Simulation summary

formula; symmetry; system; theory; N(E) within ~0.4 eV of EF [states/eV per atom]
GaInSb2; R3m, no. 160; neutral In-on-Ga antisite defect (site 1 of 2), 32-site supercell; DFT (r2SCAN); 0.049
Sc3Se; Pnma, no. 62; neutral interstitial Sc, 32-site supercell; hybrid DFT (HSE06); 0.615
BaAuSbSe3; P21/m; Cd substituting for Sb, 1 in 4; DFT (r2SCAN); 0.095
AgMgBa; I4/mmm, no. 139; neutral interstitial Mg, 30-site supercell; DFT (r2SCAN); 0.722